Formula & Symmetry & Case & Theory & Remark & Result \\
\hline
monoclinic BaPd$_{2}$P$_{2}$ & C2/m & at 3 gigapascals & r²SCAN & doubtful & density of states within about 0.2 eV of the Fermi level 0.387 states/eV per atom \\
tetragonal VCu$_{2}$Ge & I4/mmm & [110] axis strained uniaxially by +2% & GGA-PBEsol & - & density of states within about 0.2 eV of the Fermi level 0.834 states/eV per atom; mean Fermi velocity 3.320 10⁵ m/s; energy relative to the unstrained cell 3.538 meV/atom; uniaxial stress, positive in tension 4.532 GPa \\
tetragonal Fe$_{4}$Pd$_{3}$Ni & I4/mmm & - & GGA-PBEsol & - & density of states within about 0.2 eV of the Fermi level 0.646 states/eV per atom; spin polarisation near the Fermi level -52.84 %; largest spin moment on one atom 2.817 μB \\
tetragonal Pt$_{2}$NiAl$_{3}$ & P4/mmm & - & optPBE-vdW & - & density of states within about 0.2 eV of the Fermi level 0.361 states/eV per atom \\
cubic YWF$_{6}$ & Fm-3m & - & GGA-PBEsol & - & density of states within about 0.2 eV of the Fermi level 1.583 states/eV per atom \\
tetragonal Pt$_{4}$S & P-42$_{1}$c & at 2.5 gigapascals & SCAN & - & density of states within about 0.2 eV of the Fermi level 0.462 states/eV per atom \\
orthorhombic PbHg$_{3}$Te$_{4}$ & Amm2 & - & vdW-DF & - & density of states within about 0.2 eV of the Fermi level 0.259 states/eV per atom \\
tetragonal Nb$_{2}$MoRu & P4/mmm & - & r²SCAN & - & density of states within about 0.2 eV of the Fermi level 0.418 states/eV per atom \\
hexagonal NbAlCo & P6$_{3}$/mmc & in the NbRuCo lattice & GGA-PBEsol & - & density of states within about 0.2 eV of the Fermi level 0.503 states/eV per atom; shear modulus (Hill average) 73.52 GPa; Young's modulus (Hill average) 198.7 GPa; elastic constant C11 345.2 GPa; elastic constant C12 244.0 GPa; elastic constant C13 126.7 GPa \\
tetragonal Ti$_{2}$Rh & I4/mmm & at 5 gigapascals & r²SCAN & - & density of states within about 0.2 eV of the Fermi level 0.400 states/eV per atom; mean Fermi velocity 4.682 10⁵ m/s \\
orthorhombic YO$_{3}$ & Cmcm & - & r²SCAN & - & density of states within about 0.2 eV of the Fermi level 0.153 states/eV per atom \\
tetragonal KNi$_{2}$S$_{2}$ & I4/mmm & - & r2SCAN+rVV10 & - & density of states within about 0.2 eV of the Fermi level 1.103 states/eV per atom \\